Compound, Case, Theory, Remark, Result
third transition state in the aqueous cleavage of the Si-O bond of Si(OH)3-OGe(OH)3 (a cluster model of SiGe's oxide) by HF, "3 further explicit waters, etchant at 1 mol/L, associative path; at this point: Si-O breaks", B3LYP-D4/C-PCM, -, silicon–oxygen separation along the bond to the leaving group 2.203 Å; imag. freq. (abs. value) 110 1/cm
first intermediate in the aqueous cleavage of the Si-O bond of Si(CH3)(OH)2-OSiH3 (a cluster model of a low-k organosilicate) by HF with H3O⁺, "3 further explicit waters, etchant at 1 mol/L, its parts already together, associative path; at this point: adduct", B3LYP-D4/C-PCM, -, silicon–oxygen separation along the bond to the leaving group 1.656 Å; new Si–F bond length 1.707 Å; entering group–reaction centre–leaving group bond angle 94 deg
intermediate species in Si–O bond rupture via NH3 attack on Si(OH)3-OSiH3 (a molecular model of SiO2) in aqueous medium, "3 further explicit waters, etchant at 1 mol/L, associative path; at this point: adduct", B3LYP-D4/C-PCM, -, silicon–oxygen separation along the bond to the leaving group 1.727 Å; new Si–N bond length 2.012 Å; entering group–reaction centre–leaving group bond angle 176 deg
the intermediate in the aqueous cleavage of the Si-O bond of Si(OH)3-OB(OH)3⁻ (a cluster model of borosilicate glass) by HF2⁻, "3 further explicit waters, etchant at 1 mol/L, associative path; at this point: adduct", B3LYP-D4/C-PCM, continuum solvation is poor at so high a charge, silicon–oxygen separation along the bond to the leaving group 1.652 Å; new Si–F bond length 1.847 Å; entering group–reaction centre–leaving group bond angle 87 deg